Q: What does HSE06 (partly with r2SCAN force constants) + T-matrix and Boltzmann transport give for substitutional hydrogen on the oxygen site in wurtzite beryllium oxide in P6$_3$mc (direction-averaged, q = +1, n$_{def}$ = 1e20 cm⁻³, carrier-phonon scattering not included) (remark: the same calculation in r2SCAN missed its lab check on dopants that give free carriers; the defect's scattering is probably a little low)?
A: The lattice thermal conductivity κ$_L$ at 300 K including only the force-constant perturbation of the defect is 210 W m-1 K-1.

Q: What does r2SCAN give for the O atom (of those within 4 Å) whose 1s level changes most at an O vacancy holding one H (charge +1) in amorphous In2O3 (remark: such values missed their lab check; a learned potential made the glass; some sites include a lasting rearrangement of the glass)?
A: The mean absolute nuclear quadrupole coupling constant C_Q of oxygen-17 across 12 sites is 4.00 MHz, the unsigned ¹⁷O QCC (C_Q), min. over 12 sites is 1.59 MHz, the maximum absolute nuclear quadrupole coupling constant C_Q of oxygen-17 among 12 sites is 5.99 MHz, the standard deviation (1σ) of the magnitude of the ¹⁷O quadrupolar coupling constant C_Q over 12 sites is 1.49 MHz, the size of the quadrupole coupling C_Q of ¹⁷O (mean over the 7 sites where it's bonded to 3 In) is 5.10 MHz and the size of the quadrupole coupling C_Q of ¹⁷O (mean over the 5 sites where it's bonded to 4 In) is 2.45 MHz.

Q: What does ωB97M-V//ωB97X-D3(BJ) give for F atom loss from gas-phase MoF$_4$Cl⁻ to give MoF$_3$Cl⁻ (remark: not checked against measurements)?
A: The energy of dissociation at 0 K is 4.97 eV.

Task: estimate the scalar-relativistic CCSD(T) result for an isolated pair of neutral Se and Cs atoms (lowest electronic state found, relative to the separate atoms) (remark: not checked against measurements).
Answer: pair interaction energy at an interatomic distance of 0.7 Å 922.6 eV, pair interaction energy at an interatomic distance of 0.8 Å 561.3 eV, pair interaction energy at an interatomic distance of 0.9 Å 353.1 eV, pair interaction energy at an interatomic distance of 1 Å 231.9 eV, pair interaction energy at an interatomic distance of 1.1 Å 157.2 eV and pair interaction energy at an interatomic distance of 1.2 Å 108.1 eV

Task: estimate the r2SCAN with a full core hole result for an O atom (neighbours Ga at 1.89 Å (which has 5 O), Zn at 1.91 Å (4 O), In at 2.02 Å (5 O)) in InGaZnO$_4$ in the amorphous phase (pristine structure from quench run 7, 1 eV line broadening, absolute energy scale set by the measured peak of ZnO) (remark: not checked against measurements; a learned potential made the glass).
Answer: O K-edge absorption cross section at the 1st of 3 peaks 0.75 Mb, O K-edge XANES peak height (absolute cross section, 2nd of 3 peaks) 0.95 Mb and σ$_{abs}$ at the 3rd of 3 O K-edge peaks 0.83 Mb

Q: What does HSE06 on r2SCAN geometries give for Fd-3m Si_(1−x)Ga_x with x = 1.56% (7.7×10²⁰ substitutional Ga atoms per cm³) (periodic dopants in charge state q = 0, undoped lattice parameters from r2SCAN, w/o SOC) (remark: not checked against measurements)?
A: The depth of the Fermi level below the VBM (pristine host, same hole density, compensating jellium) is 0.259 eV.

Task: estimate the r2SCAN + Landauer transport result for substitutional Ni on Al sites at the Σ3 (111)[1$\bar{1}$0] STGB in CsCl-structured NiAl (boundary loaded with 7.04 solute atoms per nm²) (remark: this method missed its lab check on pure metals' clean boundaries; may not be converged).
Answer: solute contribution to the specific grain boundary resistance 0.56 fΩ m², RA 1.26 fΩ m², mean reflection coefficient for electrons 57.6 % and G/A (Landauer) 0.4575 ×10¹⁵ S/m²

Task: estimate the RPBE on rescaled PBEsol geometries result for the step along [011] on the Al-ended (100) surface of ruthenium aluminide (RuAl) in Pm$\bar{3}$m (unreconstructed, one layer high, from the vicinal (5 -1 1) surface with terraces 10.5 Å wide, third lowest-energy edge termination in PBEsol at midway chemical potentials, whose least coordinated atom is Al with 7 neighbours, with 1 fewer Al atom per period than the crystal and its terraces would have) (remark: the same calculation in r2SCAN+rVV10 missed its lab check).
Answer: formation energy per step period at the center of the chemical potential range bounded by the pure elements 1938 meV, formation energy per unit length of step edge (chemical potentials centered between the pure-element bounds) 453.7 meV/Å, E$_{step}$ per period (Ru-rich, μ_Ru = μ of pure Ru) 1308 meV and E$_{step}$ per period (Al-rich, μ_Al = μ of pure Al) 2567 meV

Q: What does transition-state theory on r2SCAN-D4//PBE0-D3(BJ) give for the gas-phase reaction Nb(OiPr)5 → Nb(OH)(OiPr)4 + propene (remark: not checked against measurements)?
A: The decadic logarithm of k∞ in s⁻¹ at a temperature of 200 °C is -10.3, the decadic logarithm of k∞ in s⁻¹ at a temperature of 300 °C is -6.2 and the decadic logarithm of k∞ in s⁻¹ at a temperature of 400 °C is -3.2.

Task: estimate the HSE06 on r2SCAN+rVV10 geometries result for Sc substituting for Al at the 180° domain wall on (11$\bar{2}$0) in wurtzite AlN (armchair inversion domain boundary, defect charge state 0, one defect per 107 Å² of wall area, wall kept planar as it moves) (remark: not checked against measurements).
Answer: migration barrier for the domain-wall step through the defect, easier direction 1.854 eV, harder-direction activation barrier for a domain-wall step across the defect 1.854 eV, largest overall uphill energy for the domain wall to get past the defect, easier of the two directions 2.087 eV, highest overall energy barrier for domain-wall motion past the defect in the harder direction 2.088 eV and pristine-wall migration barrier for the same area of wall 2.017 eV

Task: estimate the a collision-limit estimate on PBE0-D3(BJ) result for the gas-phase reaction SiMe3(CH2SiMe3) → SiMe3 + CH2SiMe3 (remark: not checked against measurements).
Answer: log10 of an upper bound on the high-pressure rate constant in s⁻¹ at 200 °C -20.2, log10 of an upper bound on the high-pressure rate constant in s⁻¹ at 300 °C -13.0 and log10 of an upper bound on the high-pressure rate constant in s⁻¹ at 400 °C -8.0

Q: What does r2SCAN+rVV10 give for B4 Ga$_{0.75}$Sc$_{0.25}$N with 2.08% cation deficiency and 2.08% nitrogen deficiency in the form of charge-compensating vacancies (σ = 0, single SQS configuration, Ga$_{35}$Sc$_{12}$N$_{47}$)?
A: The cell volume per cation is 24.13 Å3, the c/a axial ratio is 1.592 and the average internal structural parameter u is 0.3895.